short-circuited Mo(110)/Pca2_1-HfO2(001)/Mo(110) heterostructure, 8 cation planes thick, bcc Mo strained to fit the film, abrupt single-domain model, polarization counted from cubic fluorite, with 1/2 N added for each outermost cation at its top interface, polarized toward the top interface, at the interface that the polarization points away from | r2SCAN+rVV10 (remark: not checked against measurements) | distance from the film's outermost cations to the electrode's first plane: 2.78 Å | buckling of the electrode's first plane: 0.27 Å | Bader charge of the nearer half of the electrode: 3.03 e/nm² | mean Bader charge of the film's outermost O: -1.24 e | greatest height of the film's O beyond its outermost cations: 1.47 Å
amorphous In-Ga-Zn-O (In:Ga:Zn = 1:3:6), In atom (bonded to 6 O; to 5 O without the defect; 2.75 Å from the defect) at interstitial H (charge -1; as a hydroxyl; nearest metals Zn at 2.5 Å, Zn at 2.6 Å, In at 2.7 Å, In at 2.8 Å and In at 3.1 Å) | LAK on r2SCAN geometries (remark: such values missed their lab check, which had only other elements; a learned potential made the glass; metals trap two of the electrons, and in HSE06 such forms are almost never as stable as charge +1) | quadrupole coupling C_Q of ¹¹⁵In: 275 MHz
a single Ti adatom on Pt(100) | r2SCAN+rVV10 (remark: this method missed its lab check on metal adatoms; the adatom is metastable, as it's lower once it enters or rearranges the surface) | adsorption energy from the free atom (negative if bound): -7.767 eV
(001)-oriented polar orthorhombic Hf0.5Zr0.5O2 (space group Pca2_1) between short-circuited titanium-terminated TiN(111) electrodes, 8 cation planes thick, ordered alloy, rock-salt TiN strained to fit the film, abrupt single-domain model, polarization counted from cubic fluorite, with 1 O removed for each outermost cation at its top interface, at the bottom electrode | r2SCAN+rVV10 (remark: this method missed its lab check; a band edge is near the Fermi level in r2SCAN+rVV10, so carriers may spill into the film; includes any change in the interface's bonding) | effective screening length: 0.041 Å
AlFI2_ads → AlI2_ads + F_ads on aluminum-terminated Ni2Al3(10-11) | optB88-vdW//rev-vdW-DF2 (remark: the same calculation in rev-vdW-DF2 missed its lab check) | activation barrier from the adsorbed reactant: 0.53 eV | energy of the transition state relative to the gas-phase reactant: -2.34 eV
the gas-phase oxidative addition Cu(acac) + NH3 → CuH(acac)(NH2), acac: acetylacetonate | r2SCAN-D4 on a saddle from the learned potential OrbMol-v2 (remark: not checked against measurements; DFT didn't confirm this saddle) | transition-state electronic energy relative to the separated reactants (singlet path): 20.7 kJ/mol
hydroxylated (101) face of α-cristobalite SiO2 with 4.9 OH nm⁻² present as single silanols, band of the bend of CH bonded to two C and Ru (mixed with the C-C stretch of CH bonded to two C and Ru; wag of CH2 bonded to two C; the highest in wavenumber of 8 such; 2 modes per cell) at the reacting site after the step Ru(chd)(CO)3 → Ru(chd)(CO)2* + CO (chd = 1,3-cyclohexadiene), 1.6 nm² cell | PBEsol (remark: such values missed their lab check in r2SCAN+rVV10; the product may have lower forms) | harmonic wavenumber (intensity-weighted mean): 1372 cm-1
reaction Cu(hfac)(vtms)* → Cu(hfac)* + vtms* on Al-terminated θ-CuAl2(001) precovered with 1.6 hfac per nm², 1.83 nm² cell, hfac: hexafluoroacetylacetonate, vtms: vinyltrimethylsilane, SiC5H12 | harmonic transition-state theory on rev-vdW-DF2 (remark: this method missed its lab check on clean surfaces' barriers; the surface itself rearranges; the layer rearranges into a higher form than its reference, and a lower one may exist; may be too fast, as any rise to the separated fragments isn't counted; further bonds break past the saddle) | log10 of the forward rate constant in s⁻¹ (200 °C): 3.4 | log10 of the forward rate constant in s⁻¹ (300 °C): 5.3 | log10 of the forward rate constant in s⁻¹ (400 °C): 6.6 | log10 of the reaction probability per collision from the gas (300 °C, if the layer doesn't block it): 0.0
Ta in place of Si at the (131) twin boundary in C54-phase TiSi2, 2.74 solute atoms per nm², with a the shortest axis and c the longest | r2SCAN + Landauer transport (remark: this method missed its lab check on pure metals' clean boundaries; may not be converged) | specific resistance added to the clean boundary's: 0.76 fΩ m² | specific resistance: 2.70 fΩ m² | mean electron reflection probability: 62.7 % | Landauer conductance per area: 0.2323 ×10¹⁵ S/m²
adlayer of acac on Ir(100), 1.86 nm² cell, acac: acetylacetonate | rev-vdW-DF2 | work function (2.1 per nm²): 4.24 eV | mean Bader charge per adsorbate (2.1 per nm²): -0.70 e | work function (2.7 per nm²): 3.90 eV | mean Bader charge per adsorbate (2.7 per nm²): -0.69 e | work function (3.2 per nm²): 3.55 eV | mean Bader charge per adsorbate (3.2 per nm²): -0.75 e
hydroxylated anatase TiO2(001) at a terminal OH coverage of 4.7 nm⁻², Ti atom (in C12H30N3Ti; bonded to 3 N, and to O of the surface) of the adsorbed product of the step O-H* + Ti(NEt2)4 → O-Ti(NEt2)3* + HNEt2, coverage 0.78 per nm² | r2SCAN+rVV10 (remark: the real surface's full reconstruction is left out; the product may have lower forms) | shortest bond length Ti-N: 1.88 Å | longest bond length Ti-N: 1.89 Å | bond length Ti-O (to the surface): 1.97 Å | height above the adsorbate-free surface's top heavy atom: 2.0 Å
ordered Hf0.5Zr0.5O2 (Pc), tantalum-on-hafnium substitution, polar orthorhombic phase, Hf and Zr in alternate (001) planes, charge -1, spin 1, about C1 symmetry, nucleus: O with 2 Zr at 2.12 to 2.25 Å, 1 Hf at 2.16 Å and 1 Ta at 2.17 Å, 2.17 Å from the atom with the most spin | HSE06 | principal ¹⁷O hyperfine value (smallest in size): 0.36 MHz | principal ¹⁷O hyperfine value (middle in size): -3.77 MHz | principal ¹⁷O hyperfine value (largest in size): 4.94 MHz | core-polarization part of the isotropic ¹⁷O hyperfine coupling: 1.58 MHz